We ran DFT-PBEsol on a random distribution of iron vacancies in tetragonal iron disilicide (space group P4/mmm, #123) (19% of Fe sites, equivalent to 6.2 per 100 total lattice sites) and found that its closest Fe···Fe contact is 2.60 Å, its d_min(Fe–Si) is 2.29 Å and its closest Si···Si contact is 2.32 Å.